## Ba2Lu2O5 in Ima2
an independent-particle absorption spectrum (r2SCAN, shifted to HSE06's gap) results
calculated absorption onset relative to the band gap: 0.76 eV
Δn(589 nm): 0.017
589 nm refractive index: 1.93

## Ti2In2O7 in C2/m, no. 12, gap: HSE06, wavelength: 589, thickness: 500
an independent-particle absorption spectrum (r2SCAN, shifted to HSE06's gap) results
calculated absorption onset relative to the band gap: 0.09 eV
589 nm refractive index: 2.02
Δn(589 nm): 0.066